DFT results

Compound  Symmetry  Method  Line resistivity at 8 nm linewidth and 300 K (square cross-section, r2SCAN) [uOhm cm]
Li2PtH  R-3m  r2SCAN meta-GGA  11.6